Calculated properties

## Sr3GeN in Pm-3m
r2SCAN+rVV10 results
absorption of a small sphere in water (400 to 700 nm): 7.2 μm²/μm³
absorption of a small sphere in water (700 to 1350 nm): 17 μm²/μm³

## As1 Sc1 Y1 in I4/mmm
r2SCAN results
absorption of a small sphere in water (400 to 700 nm): 14 μm²/μm³
absorption of a small sphere in water (700 to 1350 nm): 8.3 μm²/μm³

## Al6 Au1 Cu1 La2 in P4mm
r2SCAN results
absorption of a small sphere in water (400 to 700 nm): 13 μm²/μm³
absorption of a small sphere in water (700 to 1350 nm): 4.5 μm²/μm³

## HfAu4In in C2/m
r2SCAN results
absorption of a small sphere in water (400 to 700 nm): 13 μm²/μm³
absorption of a small sphere in water (700 to 1350 nm): 3.7 μm²/μm³